[r2SCAN shifted to the HSE06 gap] Na5B2P3O13 in P21: 589 nm refractive index along an indicatrix axis inclined at 3° to a = 1.53, refractive index for 589 nm light polarised parallel to the b-axis = 1.54, refractive index (589 nm, nearly ⊥ ab plane) = 1.54
[DFT-r2SCAN] La3W2N6 in I4/mmm: bandwidth of hyperbolic dispersion = 0.00 eV, avg. Im ε_inter for λ from 800 to 2500 nm = 15